Calculated properties

Calculations on titanium incorporated on the germanium sublattice (Ti$_{\mathrm{Ge}}$) in alpha-quartz germanium oxide in P3$_1$21, #152 (net spin 1 μB at charge +1 and 0 μB at charge 0) with HSE (remark: the same atoms are lower as another defect) yield a ΔQ in the one-dimensional configuration coordinate diagram (+1/0) of 2.54 amu^½ Å and a largest single-atom relaxation between charge states +1 and 0 of 0.18 Å.
Calculations on technetium incorporated on the silicon sublattice (Tc$_{\mathrm{Si}}$) in α-quartz silicon dioxide (net spin 3 μB at charge 0 and 4 μB at charge -1) with r²SCAN yield a ΔQ in the one-dimensional configuration coordinate diagram (0/-1) of 4.58 amu^½ Å and a largest single-atom relaxation between charge states 0 and -1 of 0.44 Å.
Calculations on vanadium incorporated on the silicon sublattice in 3C-silicon carbide in F-43m, #216 (net spin 1 μB at charge 0 and 2 μB at charge -1) with HSE yield a ΔQ in the one-dimensional configuration coordinate diagram (0/-1) of 0.61 amu^½ Å and a largest single-atom relaxation between charge states 0 and -1 of 0.06 Å.
With r²SCAN, we obtain for a pair made of silicon incorporated on the hafnium sublattice and carbon incorporated on the oxygen sublattice (Si$_{\mathrm{Hf}}$–C$_{\mathrm{O}}$) in monoclinic hafnium dioxide (on the O site with 4 Hf neighbours at a mean 2.20 Å, net spin 1 μB at charge -1 and 0 μB at charge -2) (remark: one charge is never the lowest (negative U)) a ΔQ in the one-dimensional configuration coordinate diagram (-1/-2) of 2.53 amu^½ Å and a largest single-atom relaxation between charge states -1 and -2 of 0.12 Å.
Calculations on a pair made of a substitutional nitrogen impurity and a substitutional boron impurity (N$_{\mathrm{Si}}$–B$_{\mathrm{Si}}$) in silicon (net spin 0 μB at charge 0 and 1 μB at charge -1) with r²SCAN yield a ΔQ in the one-dimensional configuration coordinate diagram (0/-1) of 0.66 amu^½ Å and a largest single-atom relaxation between charge states 0 and -1 of 0.07 Å.
With HSE, we obtain for nitrogen vacancy near the interface of silicon (111) with Si$_3$N$_4$ (1.2 Å into the amorphous Si3N4 from interface 1, at a site bonded to 3 Si) (remark: one site in one model; a metastable level; this method missed its lab check; includes rebonding) a ΔQ = (Σ m$_i$ ΔR_i²)^½ between charge states 0 and -1 of 13.8 amu^½ Å.
With DD-r²SCAN, we obtain for interstitial tantalum (Ta$_{\mathrm{i}}$) in gallium(III) nitride (net spin 1 μB at charge +4 and 0 μB at charge +3, in a metastable form at charge +3) (remark: the same atoms are lower as another defect; an unsure charge correction) a ΔQ in the one-dimensional configuration coordinate diagram (+4/+3) of 7.55 amu^½ Å and a largest single-atom relaxation between charge states +4 and +3 of 0.40 Å.
With HISS, we obtain for Nb on Al's site in α-Al2O3 in R-3c (net spin 2 μB at charge 0 and 3 μB at charge -1) a ΔQ in the one-dimensional configuration coordinate diagram (0/-1) of 1.01 amu^½ Å and a largest single-atom relaxation between charge states 0 and -1 of 0.07 Å.
Calculations on rhodium incorporated on the gallium sublattice (Rh$_{\mathrm{Ga}}$) in gallium(III) arsenide (net spin 0 μB at charge +2 and 1 μB at charge +1) with HISS (remark: one charge would lose its carrier to a band) yield a ΔQ in the one-dimensional configuration coordinate diagram (+2/+1) of 2.66 amu^½ Å and a largest single-atom relaxation between charge states +2 and +1 of 0.13 Å.
With r²SCAN, we obtain for iridium incorporated on the aluminum sublattice (Ir$_{\mathrm{Al}}$) in aluminum nitride (net spin 1 μB at charge +1 and 2 μB at charge 0) a ΔQ in the one-dimensional configuration coordinate diagram (+1/0) of 1.42 amu^½ Å and a largest single-atom relaxation between charge states +1 and 0 of 0.11 Å.
With HSE, we obtain for Bi on Y's site in cubic Y2O3 in Ia-3 (on the Y site with 6 O neighbours at a mean 2.28 Å, net spin 1 μB at charge -3 and 0 μB at charge -4) (remark: one charge is never the lowest (negative U); it has rearranged away from the named sites; the same atoms are lower as another defect) a ΔQ in the one-dimensional configuration coordinate diagram (-3/-4) of 3.46 amu^½ Å and a largest single-atom relaxation between charge states -3 and -4 of 0.25 Å.
Calculations on carbon incorporated on the oxygen sublattice (C$_{\mathrm{O}}$) in HZO in Pc, #7 (on the O site with 2 Hf + 2 Zr neighbours at a mean 2.19 Å, net spin 0 μB at charge +2 and 1 μB at charge +1, in a metastable form at charge +1) with HISS (remark: it has rearranged away from the named sites; one charge is never the lowest (negative U)) yield a ΔQ in the one-dimensional configuration coordinate diagram (+2/+1) of 3.30 amu^½ Å and a largest single-atom relaxation between charge states +2 and +1 of 0.22 Å.
With DD-r²SCAN, we obtain for a substitutional technetium impurity (Tc$_{\mathrm{Ge}}$) in germanium (net spin 1 μB at charge 0 and 0 μB at charge -1) a ΔQ in the one-dimensional configuration coordinate diagram (0/-1) of 1.03 amu^½ Å and a largest single-atom relaxation between charge states 0 and -1 of 0.04 Å.
Calculations on Ag on Zn's site in zinc-blende ZnS in F-43m (net spin 1 μB at charge 0 and 0 μB at charge -1) with HISS yield a ΔQ in the one-dimensional configuration coordinate diagram (0/-1) of 1.91 amu^½ Å and a largest single-atom relaxation between charge states 0 and -1 of 0.09 Å.
With HSE06+D3(BJ), we obtain for S on O's site near the interface of amorphous HfO2 on monolayer MoS2 (0.9 Å into the amorphous HfO2 from interface 2, at a site bonded to 3 Hf) (remark: one site in one model; a nearby site is lower; a lower state of another sort isn't counted; includes a wider rearrangement of the stack; this method missed its lab check; includes rebonding) a ΔQ = (Σ m$_i$ ΔR_i²)^½ between charge states +2 and 0 of 20.0 amu^½ Å.
Calculations on Ti on La's site in hexagonal La2O3 in P-3m1 (net spin 1 μB at charge 0 and 0 μB at charge -1, in a metastable form at charge 0) with DD-r²SCAN (remark: the spin is unsure; a lower electronic state was found) yield a ΔQ in the one-dimensional configuration coordinate diagram (0/-1) of 7.01 amu^½ Å and a largest single-atom relaxation between charge states 0 and -1 of 0.68 Å.